[SevenNet-0 (machine-learned potential)] monoclinic Ge2HfN4 [#9], +1.5% biaxial strain parallel to (100), zero out-of-plane strain: strain-induced change in total energy = 5.554 meV per atom, average of the two in-plane principal stresses (tension taken as positive) = 4.709 GPa
[LDA] monoclinic SnSi2CO8 [#5]: hole eff. mass (directional harmonic avg.) = 3.305 m0
[PBEsol] PtSe2, two-dimensional structure, in-plane uniaxial ε = +1.2%, ⊥ shortest lattice translation: strain-induced change in total energy = 1.195 meV per atom, uniaxial membrane stress (negative in compression) = 0.828 N/m
[rev-vdW-DF2] Pb2Si4C3Ge3 [P3m1]: calculated electronic band gap = 0.0 eV